DFT results

compound & space group & functional & formation energy [eV per atom] \\
\hline
Fe8Ir & I4/mmm & r²SCAN & -0.08 \\